DFT results

compound; case; theory; remark; ¹⁷O quadrupole coupling constant (C_Q) [MHz]
am-InGaZnO₄; "O atom (bonded to 1 In, 1 Ga and 1 Zn; 3.19 Å from the defect) at interstitial H (charge -1; as H on metal; nearest metals Zn at 1.6 Å, Zn at 1.8 Å, Ga at 2.6 Å, Zn at 2.7 Å and In at 3.2 Å)"; HSE06 on r²SCAN geometries; "such values missed their lab check; a learned potential made the glass; usually not the lowest form at this charge"; 5.32